Calculated properties

PET-MAD-S 1.6 (machine-learned potential) run on monoclinic ordered Sn0.875Ge0.125 (Cm) finished: v_L (polycrystal) = 3.605 km s⁻¹, polycrystalline transverse sound velocity = 2.003 km s⁻¹, Debye temperature from elastic constants = 205.2 K
rigid-ion Morse (force field) run on cubic Zr3GeO8 (P-43m) finished: v_L (polycrystal) = 7.912 km s⁻¹, polycrystalline transverse sound velocity = 3.854 km s⁻¹, Debye temperature from elastic constants = 580.5 K
DFT-PBEsol run on GeSi9 (Imm2) finished: v_L (polycrystal) = 8.050 km s⁻¹, polycrystalline transverse sound velocity = 4.782 km s⁻¹, Debye temperature from elastic constants = 577.9 K
DFT-PBEsol run on monoclinic In4Al3P6Sb (Cm) finished: v_L (polycrystal) = 5.290 km s⁻¹, polycrystalline transverse sound velocity = 2.900 km s⁻¹, Debye temperature from elastic constants = 332.8 K
DFT-PBEsol run on monoclinic MoNi2 (C2/c) finished: v_L (polycrystal) = 6.124 km s⁻¹, polycrystalline transverse sound velocity = 2.944 km s⁻¹, Debye temperature from elastic constants = 431.5 K
PET-OMAD-S (machine-learned potential) run on cubic W3Ti (Pm-3n) finished: v_L (polycrystal) = 5.150 km s⁻¹, polycrystalline transverse sound velocity = 2.815 km s⁻¹, Debye temperature from elastic constants = 372.1 K
DFT-PBEsol run on triclinic Ga4In2N2Sb3As (P1) finished: v_L (polycrystal) = 4.404 km s⁻¹, polycrystalline transverse sound velocity = 2.400 km s⁻¹, Debye temperature from elastic constants = 283.1 K
DFT-PBEsol run on Ag3Tl3TeSe5 (Cm) finished: v_L (polycrystal) = 3.249 km s⁻¹, polycrystalline transverse sound velocity = 1.572 km s⁻¹, Debye temperature from elastic constants = 184.1 K
DFT-PBEsol run on tetragonal MnNiCu2 (I-4m2) finished: v_L (polycrystal) = 5.599 km s⁻¹, polycrystalline transverse sound velocity = 2.964 km s⁻¹, Debye temperature from elastic constants = 438.2 K
optB86b-vdW run on cubic MgY3N (Pm-3m) finished: v_L (polycrystal) = 5.655 km s⁻¹, polycrystalline transverse sound velocity = 3.339 km s⁻¹, Debye temperature from elastic constants = 388.8 K
DFT-PBEsol run on tetragonal Ga4NSbPAs (I-4) finished: v_L (polycrystal) = 5.164 km s⁻¹, polycrystalline transverse sound velocity = 2.917 km s⁻¹, Debye temperature from elastic constants = 357.2 K
DFT-PBEsol run on orthorhombic ZrTiPdPtSi2 (I212121) finished: v_L (polycrystal) = 5.659 km s⁻¹, polycrystalline transverse sound velocity = 2.903 km s⁻¹, Debye temperature from elastic constants = 372.9 K